Computed values

With r2SCAN meta-GGA, we obtain for GaCsO2 (Fd-3m, No. 227) (under 5 GPa pressure) a volume of 17.8 Å³ per atom.